Computed values

CH3Br on the Al/Sc-terminated (111) surface of Al3Sc; rev-vdW-DF2; nearest surface Sc distance from adsorbate Br: 2.81 Å; d_C–H of the adsorbed species: 1.09 Å; d_C–Br of the adsorbed species: 1.99 Å